Within harmonic phonons in HSE06 (as a correction to r2SCAN's), LiPaO3 (space group Cmcm) (element: O) is found to have a one-dimensional root-mean-square displacement of oxygen at 0 K (HSE06) of 0.0563 Å and a one-dimensional root-mean-square displacement of oxygen at 298 K (HSE06) of 0.083 Å.